compound; symmetry; system; functional; result
CaVNiAs2; I-4m2; on the lattice of SrVNiAs2; N12; "density of states within about 0.2 eV of the Fermi level 0.632 states/eV per atom; spin polarisation near the Fermi level 51.33 %; largest spin moment on one atom 0.843 μB"
Au₂AgCuIn₂; C2; -; DFT-HSE06; density of states within about 0.2 eV of the Fermi level 0.227 states/eV per atom
Cu₂CdPbS₂Se₂; C2; -; r2SCAN+rVV10+SOC; density of states within about 0.2 eV of the Fermi level 0.179 states/eV per atom
CuAuAgIn₂; P3m1; -; DFT-r2SCAN; density of states within about 0.2 eV of the Fermi level 0.257 states/eV per atom
SrRhP; P63/mmc; -; HISS+SOC; density of states within about 0.2 eV of the Fermi level 0.775 states/eV per atom
ZrTi₅; Cmmm; -; DFT-r2SCAN; "density of states within about 0.2 eV of the Fermi level 1.642 states/eV per atom; Drude plasma energy (mean over directions) 3.357 eV; resistivity times mean free path, ρλ (mean over directions) 10.77 10⁻¹⁶ Ω m²"
NbPt₂Al₃; P4/mmm; -; r2SCAN+SOC; density of states within about 0.2 eV of the Fermi level 0.410 states/eV per atom
PdIn₂; I4/mcm; +0.8% (100) biaxial strain; DFT-PBEsol; "density of states within about 0.2 eV of the Fermi level 0.374 states/eV per atom; energy relative to the unstrained cell 1.063 meV/atom; mean in-plane stress, positive in tension 0.983 GPa"
W2TaVC2; Cm; -; MS-PBEl; density of states within about 0.2 eV of the Fermi level 0.575 states/eV per atom
TaCuAl; P4/nmm; -; DFT-HSE06; density of states within about 0.2 eV of the Fermi level 0.431 states/eV per atom
W₃RhAl₄; Cmmm; -; DFT-HSE06; density of states within about 0.2 eV of the Fermi level 0.385 states/eV per atom
Ru₂Rh; R32; -; WC; density of states within about 0.2 eV of the Fermi level 0.864 states/eV per atom
MoRu₂RhAl₂; P4mm; -; DFT-r2SCAN; "density of states within about 0.2 eV of the Fermi level 0.532 states/eV per atom; Drude plasma energy (mean over directions) 5.346 eV; Drude plasma energy (in the basal plane) 6.250 eV; Drude plasma energy (along c) 2.761 eV; resistivity times mean free path, ρλ (mean over directions) 10.23 10⁻¹⁶ Ω m²; resistivity times mean free path, ρλ (in the basal plane) 7.308 10⁻¹⁶ Ω m²"
BaNi2P2; I4/mmm; at 3 GPa; r2SCAN+SOC; density of states within about 0.2 eV of the Fermi level 0.671 states/eV per atom
LaPt3Zn2; P6/mmm; -; HSEsol; density of states within about 0.2 eV of the Fermi level 0.252 states/eV per atom
YRuP; P-62m; -; vdW-DF-cx; density of states within about 0.2 eV of the Fermi level 0.298 states/eV per atom